crystal	symmetry	system	functional	V/N [A^3/atom]
YScO4	Cm	at 9 GPa	DFT (LDA)	11
Bi3SbO4F4	Cm, No. 8	-	DFT (LDA)	14